Computed values

optB88-vdW on rev-vdW-DF2 geometries gives an ordered monolayer of the phosphonic acid C12H24F3O3P (R-PO(OH)2 → RPO3H* + ½ H2, R = 12,12,12-trifluorododecyl) on clean Rh(111) (4.6 molecules/nm², 2 per cell) (remark: this kind of calculation missed its lab check; such changes were mostly too negative; noisy by about 0.05 eV) a ΔΦ of -0.14 eV.
BEEF-vdW on rev-vdW-DF2 geometries predicts that an ordered monolayer of the sulfonic acid C8H18O3S (R-SO3H → RSO3* + ½ H2, R = octyl) on clean (100) facet of TiN (4.48 molecules/nm², 2 per cell) (remark: this kind of calculation missed its lab check; such changes were mostly too negative) has a ΔΦ of 0.89 eV.
BEEF-vdW on rev-vdW-DF2 geometries gives an ordered monolayer of the carboxylic acid C19H38O2 (R-COOH → RCOO* + H*, R = octadecyl, H* on a surface anion) on clean rutile GeO2(110) (2.8 molecules/nm², 1 per cell) (remark: this kind of calculation missed its lab check; sensitive to the slab's thickness; such changes were mostly too negative) a surface-dipole contribution to the work function change on coating (vacuum-level step, no band bending) of -2.47 eV.
BEEF-vdW on rev-vdW-DF2 geometries gives an ordered monolayer of the carboxylic acid C7H6O2 (R-COOH → RCOO* + ½ H2, R = phenyl) on bare CoSi2(111), ending in a Si-Co-Si trilayer (3.28 molecules per nm², 2 per cell) (remark: this kind of calculation missed its lab check; such changes were mostly too negative) a ΔΦ of -2.29 eV.
rev-vdW-DF2 gives an ordered monolayer of the alkene C8H8 (Si-H* + R-CH=CH2 → Si-CH2CH2R*, R = phenyl) on Si(110), with one H on each top Si atom (3.19 molecules per nm², 2 per cell) (remark: this kind of calculation missed its lab check; such changes were mostly too negative) a surface-dipole contribution to the work function change on coating (vacuum-level step, no band bending) of -0.27 eV.
r2SCAN+rVV10 on rev-vdW-DF2 geometries gives an ordered monolayer of the phosphonic acid C2H7O3P (R-PO(OH)2 → RPO3H* + ½ H2, R = ethyl) on clean Pt(111) (5 molecules/nm², 1 per cell) (remark: this kind of calculation missed its lab check; such changes were mostly too negative; includes a rearrangement of the surface) a ΔΦ of -2.32 eV.
r2SCAN+rVV10 on rev-vdW-DF2 geometries gives an ordered monolayer of the amine C18H39N (R-NH2 → RNH2*, R = octadecyl) on bare Ag(111) (4.63 molecules per nm², 1 per cell) (remark: this kind of calculation missed its lab check; such changes were mostly too negative) a ΔΦ of -2.46 eV.
BEEF-vdW on rev-vdW-DF2 geometries gives an ordered monolayer of the carboxylic acid C19H38O2 (R-COOH → RCOO* + H*, R = octadecyl, H* on a surface anion) on unpassivated (0001) face of hexagonal La2O3 (3.74 molecules/nm², 2 per cell) (remark: this kind of calculation missed its lab check; such changes were mostly too negative; includes a rearrangement of the surface) a surface-dipole contribution to the work function change on coating (vacuum-level step, no band bending) of -0.86 eV.
r2SCAN+rVV10 on rev-vdW-DF2 geometries gives an ordered monolayer of the thiol C12H10S (R-SH → RS* + ½ H2, R = biphenyl-4-yl) on bare Ta(110) (4.35 molecules per nm², 2 per cell) (remark: this kind of calculation missed its lab check; such changes were mostly too negative) a ΔΦ of -2.13 eV.
BEEF-vdW on rev-vdW-DF2 geometries gives an ordered monolayer of the amine C12H27N (R-NH2 → RNH2*, R = dodecyl) on clean (10-10) facet of GaN (4.06 molecules/nm², 2 per cell) (remark: this kind of calculation missed its lab check; such changes were mostly too negative; protons moved, so the layer isn't quite the equation's product) a surface-dipole contribution to the work function change on coating (vacuum-level step, no band bending) of -1.75 eV.
optB88-vdW on rev-vdW-DF2 geometries gives an ordered monolayer of the thiol C6H5F9S (R-SH → RS* + H*, R = 1H,1H,2H,2H-perfluorohexyl, H* on a surface anion) on clean rutile TiO2(110) (2.09 molecules/nm², 2 per cell) (remark: this kind of calculation missed its lab check; sensitive to the slab's thickness; such changes were mostly too negative) a surface-dipole contribution to the work function change on coating (vacuum-level step, no band bending) of 0.11 eV.
optB88-vdW on rev-vdW-DF2 geometries predicts that an ordered monolayer of the thiol C7H8S (R-SH → RS* + ½ H2, R = benzyl) on clean (110) facet of NiAl (4.33 molecules/nm², 2 per cell) (remark: this kind of calculation missed its lab check; such changes were mostly too negative; noisy by about 0.05 eV) has a ΔΦ of -1.33 eV.
BEEF-vdW on rev-vdW-DF2 geometries predicts that an ordered monolayer of the phosphonic acid C6H6F9O3P (R-PO(OH)2 → RPO3H* + H*, R = 1H,1H,2H,2H-perfluorohexyl, H* on a surface anion) on bare monoclinic ZrO2(-111) (2.25 molecules per nm², 1 per cell) (remark: this kind of calculation missed its lab check; such changes were mostly too negative; protons moved, so the layer isn't quite the equation's product) has a surface-dipole contribution to the work function change on coating (vacuum-level step, no band bending) of 0.29 eV.
optB88-vdW on rev-vdW-DF2 geometries gives an ordered monolayer of the thiol C10H5F17S (R-SH → RS* + H*, R = 1H,1H,2H,2H-perfluorodecyl, H* on a surface anion) on bare tetragonal SrTiO3(001), TiO2-ended (1.65 molecules per nm², 1 per cell) (remark: this kind of calculation missed its lab check; such changes were mostly too negative) a surface-dipole contribution to the work function change on coating (vacuum-level step, no band bending) of 0.22 eV.
BEEF-vdW on rev-vdW-DF2 geometries gives an ordered monolayer of the amine C4H11N (R-NH2 → RNH2*, R = butyl) on uncoated beta-Mo2N(001) (3.69 molecules/nm², 2 per cell) (remark: this kind of calculation missed its lab check; r2SCAN+rVV10's magnetism here may be an artefact; such changes were mostly too negative) a ΔΦ of -1.97 eV.
optB88-vdW on rev-vdW-DF2 geometries gives an ordered monolayer of the carboxylic acid C11H5F17O2 (R-COOH → RCOO* + ½ H2, R = 1H,1H,2H,2H-perfluorodecyl) on bare θ-TaN(0001), ending in Ta (3.36 molecules per nm², 1 per cell) (remark: this kind of calculation missed its lab check; such changes were mostly too negative; noisy by about 0.05 eV; a carboxylate has bent over, and binds through its carbon too) a ΔΦ of -0.43 eV.